Computed values

| formula | system | theory | remark | Bader charge of the attacked Hf [e] | Bader charge of the leaving O [e] |
|---|---|---|---|---|---|
| a-HfSiO4 | reaction Hf-O + H2S → Hf-SH + H-O of one molecule with one Hf-O bond, at one 2.02 Å bond picked as typical, with the attacked Hf bonded to 6 O, and the leaving O to 3 Hf at angles of 113° and 147° to the bond, before the molecule comes | r2SCAN+rVV10 | a learned potential made the glass | 2.65 | -1.32 |
| amorphous La2Hf2O7 | reaction Hf-O + HF → Hf-F + H-O of one molecule with one Hf-O bond, at one 2.3 Å bond picked as typical, with the attacked Hf bonded to 7 O, and the leaving O to 3 Hf and 2 La at angles of 80°, 93°, 99° and 159° to the bond, before the molecule comes | r2SCAN+rVV10 | a learned potential made the glass | 2.62 | -1.37 |